DFT results

- ZnSbO<sub>2</sub>Cl (P2<sub>1</sub>/m): r2SCAN+rVV10 ΔE<sub>f</sub> -1.49 eV per atom
- TiSc<sub>2</sub>N<sub>3</sub> (I4/mmm): r2SCAN+rVV10 magnetic moment 0.00 μ_B/atom
- BeZn<sub>3</sub>Te<sub>4</sub> (P-43m): DD-RSH-CAM with spin-orbit coupling calculated E<sub>g</sub>^dir − E<sub>g</sub> (DD-RSH-CAM) 0.00 eV
- SnHgCu<sub>2</sub>TeS<sub>3</sub> (Cm): r2SCAN+rVV10 bulk elastic modulus 67 GPa
- Ga<sub>3</sub>Co<sub>13</sub> (Amm2): r²SCAN calculated band gap E<sub>g</sub> 0.00 eV
- GaAg<sub>2</sub>BSe<sub>4</sub> (I-4): a fit to the RPA's screening (on r2SCAN's bands) screening parameter 1.25 Å⁻¹
- Mo<sub>2</sub>ScO<sub>6</sub> (P4<sub>2</sub>/mnm), spin-unpolarized: r²SCAN average volume per atom 11.3 Å^3/atom
- Mg2HgTe3 (Cc): Boltzmann equation in the hybrid HSE06 max/min LTC anisotropy at 300 K (DFT-HSE06 + BTE) 1.23, phonon thermal conductivity κ<sub>ph</sub> in the direction where it is lowest, from the Boltzmann equation with HSE06 at 300 K 1.55 W/m·K, mean fractional phonon linewidth ⟨Γ/ω⟩ at T = 300 K from HSE06 2.2 %, average lattice thermal conductivity at 300 K from the Boltzmann transport equation (HSE06) 1.74 W/m·K
- Ag<sub>4</sub>Na<sub>3</sub>Sb<sub>4</sub> (Immm), (013) slab: r2SCAN+rVV10 electron work function 3.78 eV
- AlCo<sub>6</sub>Fe<sub>5</sub> (I4/mmm), (101) slab: r²SCAN surface energy σ 2.89 J/m2
- TiSb<sub>12</sub>O<sub>20</sub> (I23): r²SCAN electron density-of-states effective mass 3.10 m₀, m*<sub>DOS</sub>,h 3.24 m₀, smallest splitting between the lowest and next conduction bands near the conduction band minimum 0.00 eV, minimum directional electron effective mass 1.00 m₀, electron effective mass in the heaviest direction 1.00 m₀, absolute CBM offset between spin channels 0.00 eV
- triclinic V<sub>2</sub>NiO<sub>6</sub>: r2SCAN+DMFT at 600 K with no U on the anions, paramagnetic, at long wavelengths zero-frequency electronic refractive index n(0) within DMFT 2.412
- Co<sub>12</sub>Ca<sub>2</sub>P<sub>7</sub> (P-6): r²SCAN largest local moment 1.36 μ_B, saturation magnetization 0.35 T, spin polarization ratio at the Fermi energy (absolute value) 45 %, energy by which FM order is favored over the best competing order 22 meV per magnetic atom
- SrLaCoO4 (I4mm): r2SCAN+U magnetic moment 0.00 μ_B/atom
- WC-type HfS (P-6m2): Meep, on r2SCAN wire-grid polarisation extinction ratio for 365 nm light 29.8 dB, transmittance of the wire-grid polariser at a wavelength of 365 nm 65 %
- SnCs<sub>2</sub>Ge<sub>3</sub>O<sub>9</sub> (P6<sub>3</sub>/m), (10-10) slab: r²SCAN surface energy σ 0.97 J/m2